Calculated properties

CCSD(T)//ωB97X-D3(BJ) run on dissociative electron attachment to gas-phase TaClBr3 yielding TaClBr2⁻ + Br (remark: not checked against measurements) finished: thermochemical threshold at 0 K = 2.15 eV
DLPNO-CCSD(T)/CBS//B3LYP-D4 plus ωB97M-V/SMD solvation run on the aqueous cleavage of the Si-N bond of Si(NH2)2F-NHSiH3 (a cluster model of silicon nitride) by OH⁻, 2 further explicit waters, etchant at 1 mol/L, associative path (remark: this method missed its lab check) finished: free energy of the pre-reaction complex with respect to the isolated reactants at 25 °C = 28.6 kJ/mol, G(TS1) − G(separated reactants) for Si–O bond formation with H transfer at 25 °C = 53.4 kJ/mol, Gibbs free energy of the first intermediate (adduct) relative to the separated reactants at 25 °C = -13.4 kJ/mol, G_rel of the 2nd TS (H transfer, 25 °C, reference: reactants at infinite separation) = 25.7 kJ/mol, second-intermediate free energy referenced to the free reactants (adduct, 25 °C) = 22.4 kJ/mol, Gibbs free energy of TS3 (Si-N bond cleavage and H transfer) relative to the separated reactants at 25 °C = 27.6 kJ/mol
r2SCAN meta-GGA run on β-Si3N4 [P6_3/m], interstitial carbon (C_i), μ_tot(q = -3) = 1 μB, μ_tot(q = -4) = 0 μB, q = -3 in a metastable atomic configuration (remark: one charge is never the lowest (negative U); the same atoms are lower as another defect; an unsure charge correction) finished: configuration coordinate displacement ΔQ for the -3/-4 transition = 1.41 amu^½ Å, largest shift in atomic position between the relaxed -3 and -4 charge states = 0.18 Å
rev-vdW-DF2 on r²SCAN+rVV10 geometries run on single Ru atom on free-standing ML 1H-WS2 with one empty S column (remark: the same calculation in r2SCAN+rVV10 missed its lab check) finished: Eb at the lowest-energy site, relative to the free atom (positive = bound) = 4.79 eV, energy of the lowest-energy site referenced to the adatom on the pristine sheet = -1.91 eV
rev-vdW-DF2 run on adsorbed layer of H atoms on Ni/Si-terminated NiSi(111), slab cell with a surface area of 1.16 nm² (remark: not checked against measurements) finished: average formation energy per adsorbed species at 0.9 per square nanometre, relative to H2 in the gas phase = -0.61 eV, average formation energy per adsorbed species at 2.6 per square nanometre, relative to H2 in the gas phase = -0.61 eV, average formation energy per adsorbed species at 5.2 per square nanometre, relative to H2 in the gas phase = -0.42 eV, average formation energy per adsorbed species at 7.8 per square nanometre, relative to H2 in the gas phase = -0.27 eV, average formation energy per adsorbed species at 13.0 per square nanometre, relative to H2 in the gas phase = -0.19 eV, average formation energy per adsorbed species at 15.5 per square nanometre, relative to H2 in the gas phase = -0.12 eV
r²SCAN+rVV10 run on Hf(NEtMe)4 adsorbed on amorphous InGaZnO4 with 6.9 OH per nm², coverage 0.43 per nm², reacted: HfC12H33N4 (with H from the surface, on Ga and O) (remark: not checked against measurements; one small patch, and a learned potential made the glass; the surface is metastable, as it has a lower form; other products may be lower) finished: reactive adsorption energy from the gas (negative if exothermic) = -3.67 eV
r2SCAN meta-GGA run on amorphous In-Ga-Zn oxide (In:Ga:Zn = 1:1:2), Zn atom (bonded to 3 O; to 4 O without the defect; 2.99 Å from the defect) at interstitial H (charge -1; as a hydroxyl; nearest metals Zn at 2.4 Å, Ga at 2.6 Å, Ga at 2.7 Å, Zn at 3.0 Å and Ga at 3.0 Å) (remark: such values missed their lab check; a learned potential made the glass; metals trap two of the electrons, and in HSE06 such forms are almost never as stable as charge +1) finished: zinc-67 quadrupolar coupling C_Q = -13.1 MHz, electric field gradient asymmetry parameter = 0.49
CCSD(T)//ωB97X-D3(BJ) run on gas-phase dissociative electron attachment e⁻ + GaEtCl → GaCl⁻ + C2H5 (remark: not checked against measurements) finished: thermochemical threshold at 0 K = 0.48 eV